{"formula": "gaseous HfCp(NMe2)⁻", "case": "doublet, anion of: (cyclopentadienyl)(dimethylamido)hafnium", "xc": "ωB97X-D3(BJ)", "zero-point energy correction [eV]": 4.436}
{"formula": "bare Ir(111)", "case": "reaction MoCl5 → MoCl4* + Cl*, 1.02 nm² cell", "xc": "optB88-vdW//r2SCAN+rVV10", "remark": "not checked against measurements", "energy change of reaction from isolated reactants to adsorbed products [eV]": -3.50}
{"formula": "hydroxylated α-Al2O3(0001), with 15.3 bridging OH per nm²", "case": "ordered monolayer of the silanetriol C4H12O3Si (O-H* + R-Si(OH)3 → O-Si(OH)2R* + H2O, R = butyl)", "xc": "rev-vdW-DF2", "remark": "not checked against measurements; the silanes aren't cross-linked; a small difference, which magnifies errors", "grafting energy per additional molecule between grafting densities of 3.41 and 5.11 nm⁻² (negative = favourable) [eV]": 0.7}
{"formula": "the gas-phase dissociative electron attachment e⁻ + AsOCl2 → AsCl2⁻ + O", "xc": "ωB97M-V//ωB97X-D3(BJ)", "remark": "not checked against measurements; a ground state's spin is unsure", "thermochemical threshold Eth(0 K) [eV]": 1.43}
{"formula": "a-Si3N4 with an areal density of 4.3 per nm² for NH2 and 4.3 per nm² for NH", "case": "reaction N-H* + Ru(EtCp)(NC4H4) → N-Ru(EtCp)* + pyrrole (Ru(EtCp)(NC4H4) = (ethylcyclopentadienyl)(pyrrolyl)ruthenium) at a full inhibitor layer of acetylacetone (enol) (bound by Hacac + NH2* → C5H7O2* + NH3; 3.4 per nm²), 1.16 nm² cell, gas at 10 Pa", "xc": "transition-state theory on HSE06-D3(BJ)//r2SCAN+rVV10", "remark": "not checked against measurements; from a constrained structure, not a true saddle; its edge-sharing tetrahedra may be unusually reactive; one patch of a glass that a learned potential made; the slab has a lower form; with estimated vibrations", "Arrhenius activation energy of the surface reaction starting from the adsorbed state at 250 °C [eV]": 5.95, "log10 of the rate constant from the adsorbed state in s⁻¹ at 250 °C": -45.1, "log10 of the reaction probability at 250 °C": -57.0}
{"formula": "the reaction cyclo[CCHCHCHCH]* → cyclo[CCCHCHCH]* + H* on Al-terminated RuAl(100)", "xc": "rev-vdW-DF2", "remark": "not checked against measurements", "reaction energy with each species adsorbed separately [eV]": -0.01}
{"formula": "the gas-phase dissociative ionization e⁻ + CH3CF3 → CF3 + CH3⁺ + 2 e⁻", "case": "parent molecule: 1,1,1-trifluoroethane", "xc": "r2SCAN-D4//ωB97X-D3(BJ)", "thermochemical threshold Eth(0 K) [eV]": 14.16}
{"formula": "amorphous In-Ga-Zn-O (In:Ga:Zn = 5:1:3)", "case": "In atom (neighbours O at 2.12, 2.15, 2.16, 2.21 and 2.31 Å; H at 1.88 Å; nearest metal In at 3.02 Å; 1.88 Å from the defect) at an O vacancy holding two H (charge 0; as two H on metals; the missing O was bonded to 3 In and 1 Zn; nearest metals In at 1.9 Å, In at 2.5 Å, In at 2.5 Å, Zn at 2.6 Å and In at 3.6 Å)", "xc": "r2SCAN ΔSCF", "remark": "not checked against measurements; a learned potential made the glass", "In 3d core-level binding energy shift relative to the In average in the defect-free film [eV]": -0.57}